Calculations on a shorted capacitor of tetragonal (P4mm) PbTiO3 (001) between TiN(001) electrodes (16 cation planes thick, ending in TiO2 below and PbO above, rock-salt TiN strained to fit the film, abrupt single-domain model, polarized toward the top interface, at the interface that the polarization points toward) with r2SCAN+rVV10 (remark: not checked against measurements; the electrode is strained by up to 8.1%) yield a number of contacts from film Pb to electrode Ti, normalized by interface area of 6.6 per nm², a shortest Pb(film)–Ti(electrode) distance of 2.94 angstrom and an average length of interfacial contacts between Pb atoms of the film and Ti atoms of the electrode of 2.94 angstrom.